Simulation summary

formula & space group & case & theory & remark & result & measured \\
\hline
UBi$_2$ (uranium dibismuthide) & P4/nmm & (100)-oriented surface, 4.4 Å slab & r2SCAN & not the ground state; doubtful: the cell isn't fully relaxed & work function 4.66 eV & - \\
ZrFeSb & P63mc & - & r2SCAN+rVV10 & - & magnetic moment per atom 0.51 Bohr magnetons per atom & - \\
Cs$_3$KAg$_2$SbAs & Pm & - & PBEsol & - & heat of formation -0.37 eV atom⁻¹ & - \\
Ti$_3$Ru$_3$Ni$_2$Al$_2$ & Amm2 & - & PET-OMat-S (machine-learned potential) & without LO-TO splitting & highest Γ-point phonon frequency 360 cm⁻¹ & - \\
LiMgH$_3$ & R$\bar{3}$ & (11$\bar{2}$0)-oriented surface, 5.0 Å slab & vdW-DF-cx & - & ionization energy 4.84 eV & - \\
Li2HOCl & P4mm & sheet, 2 layers & r2SCAN+D3(BJ) & - & energy of cleavage 1.37 J/m² & - \\
Zr$_3$Nb$_2$N$_5$ & C2/m & (100)-oriented surface, 13.8 Å slab & r2SCAN & - & average nearest-neighbor distance ⟨d$_{NN}$⟩ 2.160 Å; extent of the slab's atomic coordinates along the surface normal 12.59 Å; shortest interatomic contact 2.016 Å & - \\
V2O5 & P21/c & - & r2SCAN+D3(BJ) & - & theoretical largest gap near E$_F$ 2.448 eV; theoretical gap between the highest occupied and lowest unoccupied levels 2.448 eV & V2O5 (Pmmn): band gap = 2.1 eV \\
SnSiGe$_2$ & Pmc2$_1$ & niobium substituting for tin (NbSn) (site 2 of 2), site fraction 1/8 & MACE-MPA-0 (machine-learned potential) & - & substitution energy E$_{sub}$ 1.63 eV & - \\
Sr4SnP & P4/mmm & - & SevenNet-0 (machine-learned potential) & - & G$_{VRH}$ 8.94 GPa; modulus of elasticity (Hill average) 24.36 GPa; c$_{11}$ 41.94 GPa; c$_{12}$ 27.30 GPa; c$_{13}$ 18.04 GPa; c$_{33}$ 56.19 GPa & - \\
Ta2PdAl3 & P63/mmc & neutral Al vacancy, 36-atom cell, from the pure elements & r2SCAN & - & energy of formation 3.03 eV & - \\
La$_2$Ni$_4$GeP$_3$ & P$\bar{4}$m2 & silicon substituting for germanium (SiGe), site fraction 1/4 & PBEsol & - & density of states within about 0.4 eV of the Fermi energy 0.527 states/eV per atom & - \\
Ni8CuAu & C2/m & - & LDA & - & theoretical VBM–CBM gap 0.00 eV & - \\
Ru$_5$Pt & P$\bar{6}$2m & gold substituting for ruthenium (AuRu) (next to 3 Pt and 9 Ru), site fraction 1/30 & r2SCAN & - & density of states within about 0.4 eV of the Fermi energy 0.948 states/eV per atom & - \\
MgRhIn$_2$ & Cmcm & - & r2SCAN & - & density of states within about 0.4 eV of the Fermi energy 0.355 states/eV per atom & - \\
TiPtCoCu & P2$_1$/m & - & EAM (force field) & - & Debye temperature from elastic constants 265.4 K & - \\
CsRbLiSb & P21/m & - & vdW-DF-C09 & doubtful: it includes the strain energy of another functional's geometry & heat of formation -0.60 eV atom⁻¹ & - \\
Cu3Al & Pm-3n & - & PBEsol & - & density of states within about 0.4 eV of the Fermi energy 0.275 states/eV per atom & - \\
YIrPtSi$_2$ & P4/nmm & (100)-oriented surface, 4.1 Å slab & r2SCAN & - & density of states within about 0.2 eV of the Fermi energy 0.743 states/eV per atom & - \\
Ta2Si & I4/mcm & Ag substituting for Ta, 1 in 16 & MS-PBEl & doubtful: it includes the strain energy of another functional's geometry & substitution energy E$_{sub}$ 2.01 eV & - \\
PdTl$_2$Cl$_6$ & Fm$\bar{3}$m & (111)-oriented surface, 11.2 Å slab & MACE-MPA-0 (machine-learned potential) & - & E$_{surf}$ 0.06 J/m² & - \\
HfTiBi & Pnma & (100)-oriented surface, 10.9 Å slab & r2SCAN & - & E$_{surf}$ 1.73 J/m² & - \\
Ta$_5$VMo$_4$ & P4/mmm & (101)-oriented surface, 9.4 Å slab & r2SCAN & - & density of states within about 0.2 eV of the Fermi energy 0.926 states/eV per atom & - \\
Sc$_4$ZrAg$_5$ & P4/mmm & (110)-oriented surface, 9.5 Å slab & r2SCAN+D3(BJ)-ATM & - & density of states within about 0.2 eV of the Fermi energy 0.953 states/eV per atom & - \\
SnGe$_6$Si & Amm2 & neutral germanium-site vacancy (VGe) (site 3 of 4), cell size N$_{atoms}$ = 32 & HSE06 & - & theoretical gap between the highest occupied and lowest unoccupied levels 0.000 eV & - \\
Ag3O & P-31m & neutral Ag vacancy, 24-atom cell, O-rich & r2SCAN+D4 & - & energy of formation 1.28 eV & - \\
BaCuSn & P$\bar{6}$m2 & nickel substituting for copper (NiCu), site fraction 1/8 & HSE06 & - & substitution energy E$_{sub}$ 0.43 eV & - \\
KS & P-62m & - & r2SCAN & - & lattice parameter a 8.510 Å; cell length c 5.839 Å; density ρ 1.936 g cm⁻³; average nearest-neighbor distance ⟨d$_{NN}$⟩ 2.655 Å; average bond length from K to its 6 closest atoms 3.221 Å & a = 8.49, c = 5.84 Å (Na2O2 type, X-ray diffraction), density = 1.97 g/cm³ \\
Ca$_2$ScPd$_3$ & P4/mmm & - & HSE06 & - & density of states within about 0.2 eV of the Fermi energy 0.438 states/eV per atom & - \\
Mg3Y3Pt2Al & P31m & Hf substituting for Y, 1 in 9 & WC & - & density of states within about 0.4 eV of the Fermi energy 0.664 states/eV per atom & - \\
MgY$_2$Sc & P4mm & neutral antisite magnesium on the scandium sublattice (MgSc), 32-site supercell, all Δμ = 0 relative to the elemental phases & PET-OMAD-S (machine-learned potential) & - & energy of formation -0.06 eV & - \\
TiRh$_2$ & Pnma & (100)-oriented surface, 10.5 Å slab & HSE06 & - & work function 4.13 eV & - \\